DFT-PBEsol predicts that monoclinic Ag₃Cu₃Sn₂ (Pm) (-1.5% biaxial strain in the (001) plane) has a cell volume per atom of 16 Å³/atom.
rigid-ion Morse (force field) gives orthorhombic Ba₃ZrTi₂O₉ (Cmm2) (remark: doubtful) a cell volume per atom of 13 Å³/atom.